According to the RPA on the rivals' mixture (on r²SCAN's orbitals), CaCuBi (space group #194) has a RPA energy with respect to decomposition products of -25 meV atom⁻¹.

At the HSE06 level, tripotassium vanadate (space group #121) shows a calculated band gap of 5.46 eV.

According to r2SCAN, corundum-type Mg4Ta2O9 (space group P-3c1) has a calculated band gap of 4.83 eV.

At the r²SCAN+D4 level, Nb2Te (space group #12) shows a formation enthalpy of -0.31 eV/atom.

At the r2SCAN level, Ni3Pt4 (space group #146) shows a net magnetization of 0.60 μB/atom.

At the r2SCAN level, NiGaCrO4 (space group P4122) shows an incompressibility of 216 GPa.

At the HSE06 level, iron(II) tantalate (space group #136) shows a calculated minimum direct energy gap of 2.50 eV.

According to HSE06+D3, Mg2TeCl2 (space group #166) has a formation enthalpy of -1.59 eV/atom.

At the r²SCANh level, Mg15BeSn16O48 (space group #146) shows a calculated E_gap with SO coupling of 4.28 eV, a calculated density of 5.66 g/cc and an energy relative to the most stable decomposition products of 33 meV atom⁻¹.

At the evGW0 level, Ga2GeSe (space group #122) shows a calculated band gap of 1.40 eV.

According to r2SCAN, LiMg14AlO16 (space group #123) has a calculated density of 3.57 g/cc, an energy relative to the most stable decomposition products of 6 meV atom⁻¹ and an energy of cohesion of 5.30 eV/atom.

According to r2SCAN, Ta16AlC8As7 (space group #187) has a formation enthalpy of -0.63 eV/atom.

According to RPBE, the palladium diselenide (100) surface (space group #205) has an E_ads(H) from RPBE of 0.47 eV, an OH adsorption energy (RPBE) of 1.46 eV and a RPBE-calculated ΔE_ads(H) − ΔE_ads(OH) of -0.99 eV.

According to a search for hops corrected in HSE06 (with a learned potential, which alone relaxed some or all structures), AgPbBr3 (space group #63) (ion: Br, by: vacancy, directions: 1) has a HSE06 migration energy for vacancy-mediated Br diffusion along the most favorable pathway of 0.439 eV.

At the RPBE level, the V4SiC3 (10-10) surface (space group #194) shows an E_ads(O) from RPBE of -0.989 eV.

According to r²SCAN+U, Ca2VO3 (space group #164) has a shear modulus μ of 93 GPa and a Young's modulus (Y) of 227 GPa.

According to r2SCAN, Zr16Ta8AgC16 (space group #2) (no spin) has a volume per atom of 14.9 Å3/atom.

According to r²SCAN+U, at the ground state's structure, La2MgHfO6 (space group #148) has a predicted Ce³⁺ 5d level position below the host CBM of 0.74 eV.

According to r²SCAN+rVV10, BaGe3 (space group P63/mmc) has a volume per atom of 25.5 Å3/atom.

In experiments on InGaO3 (β-Ga2O3 type, C2/m), the band gap is 3.3 eV (approximate). At the HSE06 level, hexagonal InGaO3 (space group P63/mmc) shows a calculated minimum direct energy gap of 3.55 eV.

At the r2SCAN level, Mo2CuAl5 (space group #123) shows a calculated density of 5.59 g/cc, an energy of cohesion of 4.45 eV/atom and a total density of states (TDOS) at EF of 0.10 per eV per atom.

According to r2SCAN, the ScTaC (001) surface (space group #59) has a ΔE_H* (r2SCAN) of -1.008 eV.

According to HSE06, stannite CuZn2GaSe4 (space group #121) has a calculated minimum direct energy gap of 1.76 eV, a calculated E_gap with SO coupling of 1.68 eV, a calculated density of 5.31 g/cc and an energy relative to the most stable decomposition products of 3 meV atom⁻¹.

According to r2SCAN, Hf2Ni3Si (space group #166) has a volume per atom of 13.6 Å3/atom.